Simulation summary

LiLaAg2P2, (10-10) film, about 15 Å thick (on the ordered crystal's own axes), with Au for the outermost Ag
functional: AM05
remark: doubtful: the gap is so narrow that the bands may be crossed or inverted
theoretical VBM–CBM gap: 0.1 eV

Pt2Ag3 in R-3m, Cd incorporated on the Ag sublattice (next to 6 Ag and 6 Pt), 1 in 21
functional: optB86b-vdW
remark: doubtful: it includes the strain energy of another functional's geometry
substitution energy E_sub: -0.5 eV

Sc5SnTe5 in C2/m, (100) slab, 12.2 Å film
functional: BEEF-vdW
work function φ: 4.2 eV

CdIn2SnP4 in I-42m
functional: TASK
direction-averaged hole mass mh (harmonic mean): 0.241 m_0

Ca4Ga8Sn3Ge in I4/mmm
functional: PET-MAD-S 1.6 (machine-learned potential)
VRH shear modulus G: 25.73 GPa
aggregate Young's modulus Y (VRH): 64.33 GPa
Γ-point frequency of the computational cell's topmost phonon branch: 217.8 cm-1
mixing enthalpy with respect to P4/mmm CaGa2Sn and P4/mmm CaGa2Ge: -0.392 meV atom⁻¹
ν_VRH: 0.250
isotropic aggregate VP: 3.756 km/s

InAl3As3Sb in P3m1, (11-20) slab, 4.2 Å film
functional: GAM
E_vac − E_CBM: 3.4 eV

Zr2TiN in Immm, (100) slab, 4.9 Å film
functional: DFT-r2SCAN
surface energy γ: 2.3 J/m^2

HfTeSCl2 in Cm
functional: DFT-r2SCAN
remark: doubtful
direction-averaged hole mass mh (harmonic mean): 0.641 m_0

InAlS2 in P-1
functional: DFT-PBEsol
average volume per atom: 23 Å³/atom

Sr2PtCd3Al4 in P-4m2
functional: PET-MAD-S 1.6 (machine-learned potential)
average volume per atom: 23 Å³/atom

Nb4GeC2Sb in P-6m2, Al substituting for Ge, 1 in 4
functional: DFT-r2SCAN
lattice parameter along the a axis: 3.286 Å
lattice constant c: 12.98 Å
mean dopant-site bond length (CN = 6): 2.784 Å
volumetric strain based on volume per atom: 0.140 %

SrGaSi in P-6m2, (11-20) surface, 16.6 Å film
functional: HSE12s
D(E) averaged from about 0.2 eV below to about 0.2 eV above EF: 0.268 states/eV per atom